Crystal	Symmetry	System	Method	Remark	Result	experiment
AgAuAl2O4	P-6m2	(21-30) surface	DFT (r2SCAN)	-	E$_{surf}$ 1.3 J/m2	-
ordered AgGaSe$_{0.5}$S$_{1.5}$	C2	-	DD-r2SCANH with spin-orbit coupling	-	theoretical bandgap energy 2.4 eV	-
Ca$_{4}$DyO(BO$_{3}$)$_{3}$(010)	Cm	-	r2SCAN+rVV10	from the mean of two faces 0.7 eV apart; a learned potential puts a cut that couldn't be used 0.32 J/m² lower; 4f levels left out	CBM depth below vacuum (semi-local functional) 1.10 eV; ionisation energy I at the semilocal level 6.20 eV	-
SrPb2Cl6	Pnma	-	hybrid DFT (HSE06)	-	theoretical bandgap energy 5.0 eV	-
AuPO$_{4}$	C2/c	-	r2SCAN+rVV10	-	theoretical bandgap energy 2.3 eV	-
Fe$_{7}$Ni$_{3}$ intermetallic	C2/m	-	DFT (r2SCAN)	-	magnetic moment 2.2 Bohr magnetons per atom	Fe0.7Ni0.3 (alloy): saturation moment per atom 2.272 μB (2 K, mean moment, mainly bcc with minor fcc before annealing)
Sc$_{23}$MoSe$_{24}$S$_{24}$	P1	-	DFT (r2SCAN)	the magnetic order is undecided	magnetic moment 0.0 Bohr magnetons per atom	-
Fe6SiB2	Immm	-	DFT (r2SCAN)	-	volume per atom 10 Å³/atom	-
α-ZrSi(001)	-	-	RPBE	-	RPBE ΔE$_{ads}$(*H) -0.11 eV; RPBE ΔE$_{ads}$(*N) -0.98 eV; DFT-RPBE ΔΔE_ads(H − N) 0.87 eV	-
CaCdSeS	P3m1	(0001) surface	r2SCAN+rVV10	-	E$_{surf}$ 0.5 J/m2	-
perovskite NdCu3Mn4O12	Im-3	-	DFT (r2SCAN)	4f moments left out; the magnetic order is undecided	magnetic moment 0.5 Bohr magnetons per atom	-
ordered Mg$_{0.5}$Hg$_{0.25}$Zn$_{0.25}$S	I-42m	neutral $\mathrm{V_{S}}$ center	DFT (r2SCAN)	-	change in total supercell magnetisation on introducing a vacancy 0.00 μ_B	-
Ti2IrGa3	P63/mmc	(0001) surface	DFT (r2SCAN)	on the Ti side of (0001), next to Ti	r²SCAN barrier height ΔE‡ for dissociating adsorbed H$_{2}$ 0.05 eV; E$_{TS}$(H$_{2}$ dissociation, r²SCAN) -0.14 eV	-
rhombohedral LaAlO$_{3}$	-	$\mathrm{Mg_{i}}$ center	the study of a defect (r2SCAN, against HSE06's band edges, with one trapped carrier's self-interaction removed)	-	E$_{f}$(defect) at E$_{F}$ = (E$_{V}$ + E$_{C}$)/2 for the most favorable chemical potentials 3.99 eV; interstitial E$_{f}$ at E$_{F}$ = E$_{g}$/2 (elemental chemical potential) 3.68 eV	-
Hg2Ge2AsP3	C2	H interstitial defect	a hydrogen-like model (on r2SCAN's band mass)	a hydrogen-like estimate	donor ionisation energy E$_{C}$ − E$_{D}$ calculated with HSE06 0.00 eV; HSE06 energy separation between the deepest defect level and the nearest band edge 0.00 eV	-
YIrSi (yttrium iridium silicide)	Pnma	-	DFT (LDA)	-	crystallographic density D$_{x}$ 9.98 g/cm3; energy relative to competing phases -36 meV per atom; DOS at the Fermi level 0.39 per eV per atom	-
AgMg$_{4}$Ti$_{5}$O$_{16}$ (silver magnesium titanium oxide)	P1	-	hybrid DFT (HSE06)	-	theoretical bandgap energy 1.6 eV	-
stannite CuZn$_{2}$InS$_{4}$	-	-	an optimally tuned hybrid with spin-orbit coupling	-	theoretical bandgap energy 2.4 eV	-
Pr3UO7	Cmcm	-	hybrid DFT (HSE06)	4f moments left out; the magnetic order is undecided	magnetic moment 0.1 Bohr magnetons per atom	-
ScTaO4	P21/c	-	hybrid DFT (HSE06)	-	formation energy from the elements -3.3 eV per atom	-
MnFeSi$_{2}$ (manganese iron silicide)	P2$_{1}$	(10-2) face	DFT (r2SCAN)	-	electron work function 4.5 eV	-
tetragonal WSi$_{2}$	-	Al in dilute solid solution	DFT (r2SCAN)	-	solution enthalpy ΔH$_{sol}$ of aluminum -0.50 eV; Al solution enthalpy at saturation -0.22 eV; volume change per Al solute atom 2.0 Å³	-
CsSrCl$_{3}$ (cesium strontium chloride)	Pnma	-	r2SCAN+rVV10	-	bulk modulus B$_{0}$ 24 GPa	-
NaGe2N3	Cmc21	-	hybrid DFT (HSE06)	-	theoretical minimum vertical gap between the valence and conduction bands 4.07 eV; theoretical energy gap including spin-orbit interaction 3.95 eV	-